Calculated properties

With r²SCAN, we obtain for IrBS3 [C2/m] a ΔEf of -0.35 eV atom⁻¹.

With r2SCAN+U, we obtain for Zn2Ni3F15 [P1] a ΔEf of -1.90 eV atom⁻¹.

Calculations on TeSe2 [C2/m] with r2SCAN+rVV10 yield a ΔEf of 0.01 eV atom⁻¹.

With r2SCAN+rVV10, we obtain for Tl3OI [R-3m] a ΔEf of -0.66 eV atom⁻¹.

With r²SCAN, we obtain for Mg2MnH7 [P42nm] (no spin) a ΔEf of -0.22 eV atom⁻¹.

With GGA-PBEsol, we obtain for Cu2MgO4 [Fd-3m] a ΔEf of -1.05 eV atom⁻¹.

With r2SCAN+rVV10, we obtain for GdScS3 [Pnma] a ΔEf of -2.31 eV atom⁻¹.

Calculations on La8Ni2Sb5 [P1] (no spin) with r²SCAN yield a ΔEf of -1.06 eV atom⁻¹.

With PBE+D3, we obtain for SbF3 [Ama2] a ΔEf of -2.32 eV atom⁻¹. Experiment gives it a formation enthalpy of -217.2 kcal/mol, or -2.355 eV/atom (298 K).

Calculations on MgZrF6 [P42/mcm] with r²SCAN yield a ΔEf of -3.94 eV atom⁻¹.

Calculations on La2Fe2Co12Zn3 [R32] with r²SCAN yield a ΔEf of -0.02 eV atom⁻¹.

Calculations on LiBaP [P-6m2] with LAK yield a ΔEf of -1.02 eV atom⁻¹.